With PBEsol, we obtain for Hf4Fe4Co2Rh2AlIn3 in Fmm2 a formation enthalpy of -0.40 eV atom⁻¹. With r²SCAN+D3(BJ), we obtain for PtTiTe4 in P-3m1 a formation enthalpy of -0.62 eV atom⁻¹. Calculations on tantalum digermanide in I4/mmm with OFR2 yield a formation enthalpy of -0.17 eV atom⁻¹. Calculations on Hf8SiC3 in R-3m with r2SCAN yield a formation enthalpy of -0.59 eV atom⁻¹. With r²SCAN+D3(BJ), we obtain for WTa2S4Te2 in P3m1 (remark: doubtful: it includes the strain energy of another functional's geometry) a formation enthalpy of -0.87 eV atom⁻¹. Calculations on GaSc5N6 in P4/mmm with r2SCAN yield a formation enthalpy of -1.85 eV atom⁻¹. Calculations on Ge2Sn2Se3Te in P4mm with r2SCAN yield a formation enthalpy of -0.23 eV atom⁻¹. Calculations on Hg2PdTl2Cl8 in C2/m with HSE06 (remark: doubtful: it includes the strain energy of another functional's geometry) yield a formation enthalpy of -0.85 eV atom⁻¹. With r2SCAN, we obtain for double perovskite strontium aluminum niobate a formation enthalpy of -3.35 eV atom⁻¹. Calculations on MoSeTe in P1 with r²SCAN+D3(BJ) yield a formation enthalpy of -0.45 eV atom⁻¹. With r2SCAN, we obtain for WRuO4 in Cmmm a formation enthalpy of -1.70 eV atom⁻¹. With MACE-MPA-0 (machine-learned potential), we obtain for CdSrSSe in R3m a formation enthalpy of -1.28 eV atom⁻¹. With AM05, we obtain for MnPdN2 in I-42d (remark: doubtful: it includes the strain energy of another functional's geometry) a formation enthalpy of -0.09 eV atom⁻¹. Calculations on Li2GeSe3 in Imm2 with HSE06 (remark: doubtful: it includes the strain energy of another functional's geometry) yield a formation enthalpy of -0.88 eV atom⁻¹. Calculations on TiVCr2N4 in Pmmm with LAK (remark: doubtful: it includes the strain energy of another functional's geometry) yield a formation enthalpy of -1.07 eV atom⁻¹. With PET-OMat-S (machine-learned potential), we obtain for Al5CoNb in P4/mmm a formation enthalpy of -0.38 eV atom⁻¹. Calculations on CBrN in Pmmn with vdW-DF3-opt1 yield a formation enthalpy of 0.38 eV atom⁻¹. In the lab, CBrN (Pmmn) shows a formation enthalpy of 33.58 kcal/mol, or 0.4854 eV/atom (298 K). Calculations on IrSrBa2Se6 in Fm-3m with LDA (remark: doubtful: it includes the strain energy of another functional's geometry) yield a formation enthalpy of -1.00 eV atom⁻¹. With r2SCAN, we obtain for RhBaRbF6 in F-43m a formation enthalpy of -2.95 eV atom⁻¹. With RPA@r²SCAN, we obtain for CdSnS in P3m1 a formation enthalpy of -0.24 eV atom⁻¹. Calculations on PbPtTi in F-43m with LDA yield a formation enthalpy of -0.55 eV atom⁻¹. Calculations on Hf3Zr3FeBi2 in P-62m with PBEsol yield a formation enthalpy of -0.38 eV atom⁻¹. With r2SCAN, we obtain for HfGe2SiO8 in Immm a formation enthalpy of -2.53 eV atom⁻¹. With PET-OMat-S (machine-learned potential), we obtain for IrCo2Ni in I4/mmm a formation enthalpy of 0.03 eV atom⁻¹.